{"formula": "Ag₂TeS", "sg": "Pc", "case": "neutral interstitial fluorine atom (Fᵢ), supercell of 32 atoms", "xc": "LMBJ", "calculated max. energy gap near E_F [eV]": 0.577, "calculated E_gap (HOMO-LUMO) [eV]": 0.000}
{"formula": "Mn₂CoO₆", "case": "two-dimensional crystal", "xc": "DFT-HSE06", "calculated max. energy gap near E_F [eV]": 2.972, "calculated E_gap (HOMO-LUMO) [eV]": 2.972, "highest spin moment of any atom [Bohr magnetons]": 2.794}